{"formula": "orthorhombic iron pernitride", "sg": "Pnnm, No. 58", "xc": "r2SCAN meta-GGA", "lead of the lowest order, collinear or not, over parallel spins [meV per magnetic atom]": 0.0}
{"formula": "Co6Si2B", "sg": "P-62m", "xc": "r2SCAN meta-GGA", "lead of the lowest order, collinear or not, over parallel spins [meV per magnetic atom]": 7}